## CsRb2BiF6 (cesium rubidium bismuth fluoride) in R3, no. 146, neutral F vacancy (VF) (site 2 of 2), 40-atom host supercell, chemical potentials taken from the elemental phases
HSE06 results
remark: doubtful: it includes the strain energy of another functional's geometry
formation energy: 5.2 eV

## Ti3S5Te in P3m1, no. 156, neutral Ti vacancy (VTi) (site 3 of 3), 36-atom host supercell, chemical potentials taken from the elemental phases
rVV10 results
formation energy: 3.6 eV

## Ti4AlSiC2 in P-6m2, no. 187, neutral C interstitial (C(i)), 32-atom host supercell, chemical potentials taken from the elemental phases
mBEEF results
remark: doubtful: it includes the strain energy of another functional's geometry
formation energy: 1.2 eV

## HfZrTi4N6 in P3m1, neutral N vacancy (site 2 of 6), 48-atom cell, from the pure elements
HSE06 results
remark: doubtful: it includes the strain energy of another functional's geometry
formation energy: 2.9 eV

## SnSi6C in P1, no. 1, neutral C vacancy (VC), 32-atom host supercell, chemical potentials taken from the elemental phases
PBEsol+D3(BJ) results
remark: doubtful: it includes the strain energy of another functional's geometry
formation energy: -0.8 eV

## AlBN2 in P-4m2, neutral N vacancy (next to 4 B), 32-atom cell, from the pure elements
MACE-MPA-0 (machine-learned potential) results
formation energy: 3.7 eV

## Hg4SSe2Te in P1, no. 1, neutral Hg vacancy (VHg) (next to 1 S, 1 Se and 2 Te), 32-atom host supercell, chemical potentials taken from the elemental phases
MS1 results
remark: doubtful: it includes the strain energy of another functional's geometry
formation energy: 1.7 eV

## Ba-Al compound Ba5Al6 in P-6m2, no. 187, neutral Al antisite on the Ba site (AlBa) (14-fold site), Al-rich environment, 33 atoms per supercell
r2SCAN+D4 results
formation energy: 1.3 eV

## Mn-Fe-Pt-Ni compound MnFe2PtNi2 in Pmmm, no. 47, neutral Ni antisite on the Mn site (NiMn), 36-atom host supercell, chemical potentials taken from the elemental phases
r2SCAN results
remark: doubtful
formation energy: 0.5 eV

## ZnBi2MnO6 (zinc bismuth manganese oxide) in R3, no. 146, neutral H interstitial defect (H(i)), 30-atom host supercell, chemical potentials taken from the elemental phases
GAM results
remark: doubtful: it includes the strain energy of another functional's geometry
formation energy: 0.1 eV

## UPTe in I4/mmm, no. 139, neutral Te antisite on the P site (TeP), 30-atom host supercell, chemical potentials taken from the elemental phases
MACE-MPA-0 (machine-learned potential) results
formation energy: 0.7 eV

## B7P4AsSb2 in Cm, no. 8, neutral Li interstitial defect (Li(i)), 42-atom host supercell, chemical potentials taken from the elemental phases
r2SCAN results
formation energy: 1.4 eV